Within LAK, TaScMg in I4mm, tetragonal is found to have a near-Fermi-level density of states (DOS, window half-width ≈ 0.2 eV) of 0.485 states/eV per atom and a mean carrier speed at the Fermi energy of 2.539 10⁵ m/s.